Simulation summary

Task: estimate the PBEsol result for model 622205 of the silicon (001) surface with an extra 1 C, 2 Si and 2 H.
Answer: energy from the start -0.39 eV